HSE gives the Gd 3d5/2 core level of hexagonal gadolinium indate a BE relative to the VBM of 1179.47 eV.

r²SCAN gives the Cu 2p core level of SrCuO2 (Cmcm) (reference: copper, in space group 225) (remark: Divalent Cu's line probably comes out about 2 eV too low, so even the shift's sign may be wrong) a BE relative to the VBM of 931.77 eV, a binding energy shift ΔE_B of -0.93 eV and a final-state contribution to the core-level shift of -0.98 eV.

r²SCAN gives the Fe 2p core level of grattarolaite (Fe3O3(PO4)) (reference: LaFePO, in space group 129) a BE relative to the VBM of 708.73 eV, a binding energy shift ΔE_B of 1.93 eV and a final-state contribution to the core-level shift of 0.91 eV.